DFT results

crystal  symmetry  theory  result
FeSb2  Pnnm  GGA-PBE  DOS within ~0.2 eV of E_F 0.799 states/eV per atom; degree of spin polarisation around E_F -66.24 %; maximum spin magnetic moment on a single atom 1.094 μ_B
Ga2InScSe6  P-3m1  r²SCAN  DOS within ~0.4 eV of E_F 0.311 states/eV per atom